crystal, symmetry, functional, result
monoclinic Ca6SSe5, "C2/m, monoclinic", r²SCAN+rVV10, elastic stiffness constant C44 45.6 GPa; elastic stiffness constant C55 45.6 GPa; elastic stiffness constant C66 38.1 GPa; elastic stiffness constant C15 -10.5 GPa; elastic stiffness constant C25 10.5 GPa; elastic stiffness constant C35 0.0 GPa
orthorhombic GaMgNi, "Imma, orthorhombic", r2SCAN meta-GGA, ρλ product along the least favorable axis 24.9 ×10⁻¹⁶ Ω m²
cubic BaMg3, "Fm-3m, cubic", r2SCAN meta-GGA, interband imaginary permittivity ε″ at 3 eV 8.3; interband imaginary permittivity ε″ at 5 eV 2.3
tetragonal AlAu12In3, "P4/mmm, tetragonal", r2SCAN meta-GGA, formation enthalpy -0.13 eV per atom